Li2Mg6HfW3O18 (P3) by r2SCAN+U => average volume per atom 11 Å³/atom
Li8TaNb7O24 (R3) by r²SCAN => average volume per atom 11 Å³/atom
tetragonal Sn2GeO6 (No. 136) by r2SCAN+rVV10 => average volume per atom 11 Å³/atom
cubic Ti-W compound TiW2 (No. 227) by r²SCAN => average volume per atom 17 Å³/atom
triclinic Na8Au2Te5Cl30 (No. 2) by r2SCAN+rVV10 => average volume per atom 26 Å³/atom
triclinic Sr2Pb6La4V5S22 (No. 2) by r2SCAN+rVV10 => average volume per atom 23 Å³/atom
tetragonal Ti-Ta-Pd compound Ti7Ta2Pd11 (No. 99), no spin by r²SCAN => average volume per atom 16 Å³/atom
rhombohedral InSCl (No. 160) by HSE06+D3 => average volume per atom 24 Å³/atom
monoclinic KV6Si8O24 (No. 12) by r²SCAN => average volume per atom 12 Å³/atom
triclinic Cs2(S7O22)(SO3) (No. 1) by r2SCAN+rVV10 => average volume per atom 16 Å³/atom
NbCoSi (F-43m) by r²SCAN => average volume per atom 15 Å³/atom
tetragonal ScTiNb2C3N (No. 129) by r²SCAN => average volume per atom 11 Å³/atom